Calculated properties

Task: estimate the HISS+SOC result for MgCd3Hg2S6 in P3m1.
Answer: theoretical electronic band gap 1.79 eV

Q: What does r²SCAN give for Sr2SiO4 in I4/mmm (on the lattice of Ca2SiO4) (remark: without LO-TO splitting)?
A: The highest phonon wavenumber at q = 0 (without LO–TO splitting) is 749 cm^-1.

Task: estimate the mBEEF result for L12 HfIr3.
Answer: density of states within about 0.2 eV of the Fermi energy 0.635 states/eV per atom and average Fermi velocity 5.278 10⁵ m/s

Q: What does GLLB-SC give for tetragonal strontium hafnium oxide (+4.5% (100) biaxial strain, out-of-plane dimension fixed)?
A: The theoretical electronic band gap is 6.70 eV.
In the lab, unstrained SrHfO3 (cubic perovskite, Pm-3m) shows a band gap of 6.1 eV.